First-principles data

monoclinic PbCdSe2 (C2/m), indium at the lead position (In_Pb) (site 1 of 2), on 1 of 12 sublattice sites; rev-vdW-DF2; calculated occupied-unoccupied gap 0.000 eV
Ga2NAs (Pm), neutral Ga vacancy (site 3 of 6), 24-atom cell; DFT-r2SCAN; N(E) within ~0.4 eV of E_F 0.190 states/eV per atom